Sn2PtSe4S2 [C2/m] was studied in LAK (remark: doubtful: it includes the strain energy of another functional's geometry), where its Sn₂PtS₆–Sn₂PtSe₆ mixing energy (C2/m endmembers as reference) equals 31.60 meV/atom.
monoclinic Sn₂PtSe₂S₄ [Cm] was studied in vdW-DF-cx (remark: doubtful: it includes the strain energy of another functional's geometry), where its Sn₂PtS₆–Sn₂PtSe₆ mixing energy (C2/m endmembers as reference) equals 7.586 meV/atom.